Calculated properties

According to r2SCAN+rVV10, a surface W atom (bonded to 2 O and 10 W, and to N of the adsorbate; 1.0 Å below the adsorbate-free surface's top heavy atom) beside the adsorbed product of the step Hf(NMe2)4 → Hf(NMe2)3* + NMe2* on W(110) with half a monolayer of O adsorbed at three-fold hollows in a (2×1) pattern (adsorption density 0.88 nm⁻²) (remark: the product may have lower forms) has a shortest W-O bond distance of 2.06 Å, a length of the longest tungsten–oxygen bond of 2.11 Å, a smallest bond length d(W–W) of 2.59 Å, a longest W–W bond length of 3.26 Å and an interatomic distance of the W-N bond (substrate to adsorbate) of 2.23 Å.